Calculated properties

## a-InGaZnO (In:Ga:Zn = 1:3:2), metal with a share of the trapped electrons at interstitial H (charge -1; with two electrons trapped on metals)
HSE06 ΔSCF on r2SCAN geometries results
remark: not checked against measurements; a learned potential made the glass; without the cell's charged background, about 0.2 eV higher per unit of positive charge; some sites include a lasting rearrangement of the glass; most sites are probably less stable than at charge +1
Ga 2p BE shift vs. the defect-free film's Ga mean (average of 20 Ga sites): -0.49 eV
ΔEB(Ga 2p) relative to the Ga average in the defect-free film (minimum of 20 Ga sites): -1.04 eV
Ga 2p chemical shift with respect to the average Ga 2p binding energy in the defect-free film, highest of 20 sites where that atom is gallium: 0.04 eV
Zn 2p BE shift vs. the defect-free film's Zn mean (average of 6 Zn sites): -0.15 eV
ΔEB(Zn 2p) relative to the Zn average in the defect-free film (minimum of 6 Zn sites): -0.52 eV
Zn 2p chemical shift with respect to the average Zn 2p binding energy in the defect-free film, highest of 6 sites where that atom is zinc: 0.11 eV

## free-standing (111) slab of polar orthorhombic (Pca21) Hf0.5Zr0.5O2 with 10 cation layers, polar along c, Hf and Zr ordered in alternate layers, positive face carrying 1 extra OH⁻ and negative face 1 extra H⁺ per 45 Å²
r2SCAN+rVV10 results
remark: not checked against measurements; sensitive to the arrangement of H
vacuum level difference between the polar faces (positive minus negative): 0.94 eV
change in ionization potential relative to the bare film (from the bulk VBM, averaged over both surfaces): -0.61 eV